DFT results

| Compound | Case | Functional | Bader charge of Sc (average) [e] | Bader charge of Hf (average) [e] | Bader charge of Zr (average) [e] | Bader charge of O (average) [e] |
|---|---|---|---|---|---|---|
| polar Pca2₁ phase of Hf0.5Zr0.5O2 with 6.25 cat.% Sc and compensating vacancies on 1.56% of O sites | -2% biaxial strain relative to the polar phase's (111) plane, lowest-energy orientation for this phase, one Hf15Zr15Sc2O63 SQS cell | r2SCAN+rVV10 | 2.11 | 2.72 | 2.68 | -1.35 |